Simulation summary

Calculations on tetragonal Al2IrMo3Ta2 (space group P4mm, #99) with r²SCAN yield a volume of 15.8 Å³ per atom.

With WC, we obtain for hexagonal AsBiK4Na2 (space group P-6m2, #187) a volume of 35.4 Å³ per atom.